Calculated properties

According to transition-state theory on HSE06-D3(BJ)//r2SCAN+rVV10 (no better than guessing on published processes), the initial uptake of SiHCl3 with no inhibitor on pristine p(2×2) Si(100) with tilted dimers versus an amorphous SiO2 surface with a coverage of 4.1 OH per nm² (gas-phase precursor at a pressure of 10 Pa) (remark: r2SCAN+rVV10 missed its lab check on sticking probabilities; first steps on ideal surfaces, not a film's selectivity; one patch of a glass that a learned potential made; the slab has a lower form; this approach missed its lab check on selectivity) has a log10 of the ratio of the uptake rate on bare Si to that on SiO2 at 400 °C of 5.7, a log10 of the ratio of the uptake rate on bare Si to that on SiO2 at 500 °C of 5.2 and a log10 of the ratio of the uptake rate on bare Si to that on SiO2 at 600 °C of 4.6.